TaWCu2 (Pm)
functional: GGA-PBEsol
average distance from the Cu site to its 12 nearest neighbors: 2.732 Å

MgCuAl4 (C2/m)
functional: r²SCAN
average distance from the Cu site to its 12 nearest neighbors: 2.822 Å

Hg2Cu3 (C2/m, monoclinic)
functional: GGA-PBEsol
average distance from the Cu site to its 12 nearest neighbors: 2.767 Å

Co3Ag2Cu (C2/m)
functional: GGA-PBEsol
average distance from the Cu site to its 12 nearest neighbors: 2.708 Å

Ir2Cu5 (C2/m, monoclinic)
functional: r²SCAN
average distance from the Cu site to its 12 nearest neighbors: 2.596 Å